r2SCAN+rVV10 predicts that CsPHSe3 (C2/m, #12) has an electrons per atom (filled shells, Cs 5p) of 6.0, a band centre from the valence band top (filled shells, Cs 5p) of -7.74 eV, an electrons per atom (filled shells, P 3p) of 3.0, an electrons per atom (filled shells, H 1s) of 0.7, a band centre from the valence band top (filled shells, H 1s) of -5.37 eV and an electrons per atom (filled shells, Se 4p) of 4.5. r2SCAN+rVV10 gives Y8Ge3SbTe4 (R-3m, #166) an electrons per atom (filled shells, Y 4d) of 2.0, an electrons per atom (filled shells, Ge 4s) of 1.4, a band centre from the Fermi level (filled shells, Ge 4s) of -8.17 eV, an electrons per atom (filled shells, Ge 4p) of 3.3, a band centre from the Fermi level (filled shells, Ge 4p) of -1.73 eV and an electrons per atom (filled shells, Sb 5s) of 1.5. r2SCAN+rVV10 gives Rb4K3O2I3 (Immm, #71) an electrons per atom (filled shells, Rb 4p) of 6.0, a band centre from the valence band top (filled shells, Rb 4p) of -11.79 eV, an electrons per atom (filled shells, K 3p) of 6.0, a band centre from the valence band top (filled shells, K 3p) of -14.32 eV, an electrons per atom (filled shells, O 2p) of 5.4 and a band centre from the valence band top (filled shells, O 2p) of -0.60 eV. DFT (r2SCAN) predicts that ZrTaSn (I4/mmm, #139) has an electrons per atom (filled shells, Zr 4d) of 3.1, a band centre from the Fermi level (filled shells, Zr 4d) of -1.72 eV, an electrons per atom (filled shells, Ta 5d) of 4.1, a band centre from the Fermi level (filled shells, Ta 5d) of -1.85 eV, an electrons per atom (filled shells, Sn 5s) of 1.3 and a band centre from the Fermi level (filled shells, Sn 5s) of -8.14 eV. DFT (r2SCAN) gives Nd2Ni2In (P4/mbm, #127) an electrons per atom (filled shells, Nd 5d) of 2.3, a band centre from the Fermi level (filled shells, Nd 5d) of -2.13 eV, an electrons per atom (filled shells, Ni 3d) of 8.9, a band centre from the Fermi level (filled shells, Ni 3d) of -1.68 eV, an electrons per atom (filled shells, In 5s) of 1.2 and a band centre from the Fermi level (filled shells, In 5s) of -5.76 eV. r2SCAN+rVV10 predicts that NbO2I (Pnma, #62) has an electrons per atom (filled shells, Nb 4d) of 2.7, a band centre from the valence band top (filled shells, Nb 4d) of -4.97 eV, an electrons per atom (filled shells, O 2p) of 4.8, a band centre from the valence band top (filled shells, O 2p) of -4.43 eV, an electrons per atom (filled shells, I 5p) of 5.2 and a band centre from the valence band top (filled shells, I 5p) of -1.93 eV. DFT (r2SCAN) predicts that Zr3Pd3Al2 (P63/mcm) has an electrons per atom (filled shells, Zr 4d) of 2.9, a band centre from the Fermi level (filled shells, Zr 4d) of -2.13 eV, an electrons per atom (filled shells, Pd 4d) of 9.2, a band centre from the Fermi level (filled shells, Pd 4d) of -4.11 eV, an electrons per atom (filled shells, Al 3p) of 2.4 and a band centre from the Fermi level (filled shells, Al 3p) of -3.40 eV. DFT (r2SCAN) gives Mn2FeRh9 (P4/mmm, #123) an electrons per atom (filled shells, Mn 3d) of 5.5, a band centre from the Fermi level (filled shells, Mn 3d) of -2.85 eV, an electrons per atom (filled shells, Fe 3d) of 6.4, a band centre from the Fermi level (filled shells, Fe 3d) of -3.60 eV, an electrons per atom (filled shells, Rh 4d) of 8.3 and a band centre from the Fermi level (filled shells, Rh 4d) of -2.84 eV. DFT (r2SCAN) predicts that LaRh5Sn2 (Immm, #71) has an electrons per atom (filled shells, La 5d) of 2.0, a band centre from the Fermi level (filled shells, La 5d) of -2.38 eV, an electrons per atom (filled shells, La 4f) of 0.2, a band centre from the Fermi level (filled shells, La 4f) of -1.64 eV, an electrons per atom (filled shells, Rh 4d) of 8.4 and a band centre from the Fermi level (filled shells, Rh 4d) of -2.28 eV. DFT (r2SCAN) gives LiSm2OsO6 (P21/c, #14) an electrons per atom (filled shells, Sm 5d) of 1.2, a band centre from the valence band top (filled shells, Sm 5d) of -4.16 eV, an electrons per atom (filled shells, Os 5d) of 5.3, a band centre from the valence band top (filled shells, Os 5d) of -4.53 eV, an electrons per atom (filled shells, O 2p) of 4.9 and a band centre from the valence band top (filled shells, O 2p) of -3.59 eV. DFT (r2SCAN) gives Mg16InAl12 (I-43m, #217) an electrons per atom (filled shells, In 5s) of 1.4, a band centre from the Fermi level (filled shells, In 5s) of -4.50 eV, an electrons per atom (filled shells, In 5p) of 1.9, a band centre from the Fermi level (filled shells, In 5p) of -4.62 eV, an electrons per atom (filled shells, Al 3p) of 3.0 and a band centre from the Fermi level (filled shells, Al 3p) of -3.27 eV. r2SCAN+rVV10 predicts that SrCa2Sn3Te6 (C2/m, #12) has an electrons per atom (filled shells, Sn 5s) of 1.9, a band centre from the valence band top (filled shells, Sn 5s) of -5.92 eV, an electrons per atom (filled shells, Sn 5p) of 1.8, an electrons per atom (filled shells, Te 5s) of 1.8, a band centre from the valence band top (filled shells, Te 5s) of -11.05 eV and an electrons per atom (filled shells, Te 5p) of 4.9. r2SCAN+rVV10 gives LaYAs2 (R-3m, #166) an electrons per atom (filled shells, La 5d) of 2.0, an electrons per atom (filled shells, La 4f) of 0.2, a band centre from the Fermi level (filled shells, La 4f) of -1.37 eV, an electrons per atom (filled shells, Y 4d) of 1.9, an electrons per atom (filled shells, As 4s) of 1.5 and a band centre from the Fermi level (filled shells, As 4s) of -9.90 eV. r2SCAN+U gives BaCo4InO7 (P1, #1) an electrons per atom (filled shells, In 5p) of 0.7, a band centre from the valence band top (filled shells, In 5p) of -4.44 eV, an electrons per atom (filled shells, O 2p) of 5.2 and a band centre from the valence band top (filled shells, O 2p) of -3.44 eV. DFT (r2SCAN) predicts that La2NiPd3Ga2 (P3m1, #156) has an electrons per atom (filled shells, La 5d) of 2.0, a band centre from the Fermi level (filled shells, La 5d) of -2.52 eV, an electrons per atom (filled shells, La 4f) of 0.2, a band centre from the Fermi level (filled shells, La 4f) of -2.17 eV, an electrons per atom (filled shells, Ni 3d) of 8.9 and a band centre from the Fermi level (filled shells, Ni 3d) of -1.71 eV. DFT (r2SCAN) gives Ba3Ni2Sn7 (Cmmm, #65) an electrons per atom (filled shells, Ba 5p) of 6.0, a band centre from the Fermi level (filled shells, Ba 5p) of -13.39 eV, an electrons per atom (filled shells, Ni 3d) of 8.9, a band centre from the Fermi level (filled shells, Ni 3d) of -1.68 eV, an electrons per atom (filled shells, Sn 5s) of 1.6 and a band centre from the Fermi level (filled shells, Sn 5s) of -7.01 eV. DFT (r2SCAN) predicts that Ba3Ag3Al8 (Immm, #71) has an electrons per atom (filled shells, Ba 5p) of 6.0, a band centre from the Fermi level (filled shells, Ba 5p) of -13.92 eV, an electrons per atom (filled shells, Ag 4d) of 9.8, a band centre from the Fermi level (filled shells, Ag 4d) of -5.72 eV, an electrons per atom (filled shells, Al 3p) of 2.5 and a band centre from the Fermi level (filled shells, Al 3p) of -2.93 eV. DFT (r2SCAN) predicts that Y3Os4Ge13 (Pm-3n, #223) has an electrons per atom (filled shells, Y 4d) of 2.0, a band centre from the Fermi level (filled shells, Y 4d) of -3.09 eV, an electrons per atom (filled shells, Os 5d) of 7.2, a band centre from the Fermi level (filled shells, Os 5d) of -2.81 eV, an electrons per atom (filled shells, Ge 4s) of 1.4 and a band centre from the Fermi level (filled shells, Ge 4s) of -8.53 eV. DFT (r2SCAN) predicts that LiSrPdP2 (I-4m2, #119) has an electrons per atom (filled shells, Pd 4d) of 9.3, a band centre from the Fermi level (filled shells, Pd 4d) of -3.28 eV, an electrons per atom (filled shells, P 3p) of 4.1 and a band centre from the Fermi level (filled shells, P 3p) of -3.51 eV. r2SCAN+rVV10 gives Tl2ZnBr4 (P21/m, #11) an electrons per atom (filled shells, Tl 6s) of 2.0, a band centre from the valence band top (filled shells, Tl 6s) of -3.35 eV, an electrons per atom (filled shells, Tl 6p) of 0.8, an electrons per atom (filled shells, Zn 3d) of 10, a band centre from the valence band top (filled shells, Zn 3d) of -5.70 eV and an electrons per atom (filled shells, Br 4p) of 5.5. DFT (r2SCAN) predicts that Pd2InAl (P21, #4) has an electrons per atom (filled shells, Pd 4d) of 9.3, a band centre from the Fermi level (filled shells, Pd 4d) of -3.39 eV, an electrons per atom (filled shells, In 5s) of 1.0, a band centre from the Fermi level (filled shells, In 5s) of -6.32 eV, an electrons per atom (filled shells, In 5p) of 2.1 and a band centre from the Fermi level (filled shells, In 5p) of -3.72 eV. DFT (r2SCAN) predicts that LuHfH4 (P4/mmm) has an electrons per atom (filled shells, H 1s) of 1.1 and a band centre from the Fermi level (filled shells, H 1s) of -6.54 eV. r2SCAN+U predicts that K2BaUF8 (I-4m2, #119) has an electrons per atom (filled shells, U 5f) of 2.6, a band centre from the valence band top (filled shells, U 5f) of -1.02 eV, an electrons per atom (filled shells, F 2p) of 5.6 and a band centre from the valence band top (filled shells, F 2p) of -4.22 eV. DFT (r2SCAN) predicts that ScMgMo (P4/nmm) has an electrons per atom (filled shells, Sc 3d) of 1.9, a band centre from the Fermi level (filled shells, Sc 3d) of -1.34 eV, an electrons per atom (filled shells, Mo 4d) of 5.4 and a band centre from the Fermi level (filled shells, Mo 4d) of -2.05 eV.